[VASP (PBEsol with hybrid band edges)] Si with 30% Ge, doped with 10^19.5 cm⁻³ Ga and 10^20 cm⁻³ Sn, grown at 900 °C: log10 of the holes per cm³ = 19.50, acceptor level = 0.0326 eV, log10 of the compensating charge per cm³ = 13.5, supersaturation = -0.110 eV
[VASP (PBEsol with hybrid band edges)] GaSe, doped with 10^17.5 cm⁻³ Zn, grown at 900 °C with anion share 0.7: log10 of the holes per cm³ = 14.57, log10 of the solubility per cm³ = 18.59, supersaturation = -0.456 eV
[VASP (PBEsol with hybrid band edges)] Al-doped Ge with a doping level of 10^18 cm⁻³ and a growth temperature of 700 °C: log10 of the holes per cm³ = 18.00, acceptor level = 0.00694 eV, supersaturation = -0.825 eV
[HSE (25% exact exchange in Si, 33% in Ge) defect energies with mass action] germanium–silicon containing 45% silicon and 10^17.8 aluminum atoms/cm³, annealed at 300 °C following growth at 600 °C in a hydrogen ambient of 10^−1 bar: log10 of the holes per cm³ = 17.72, supersaturation = -0.542 eV